DFT results

| compound | case | method | remark | log10 per-bond rate (s⁻¹, equilibrated with 1 bar of gas, 400 °C) | log10 per-bond rate (s⁻¹, equilibrated with 1 bar of gas, 900 °C) |
|---|---|---|---|---|---|
| amorphous TiO2 | reaction Ti-O + CH3OH → Ti-OCH3 + H-O of one molecule with one Ti-O bond, at one 1.97 Å bond picked as typical, with the attacked Ti bonded to 6 O, and the leaving O to 3 Ti at angles of 102° and 145° to the bond | transition-state theory on r²SCAN+rVV10 | not checked against measurements; a learned potential made the glass; other bonds change too; the search is unsure in glasses with a metal; the attacked bond doesn't fully break; no tunnelling or back reaction | -22.7 | -11.9 |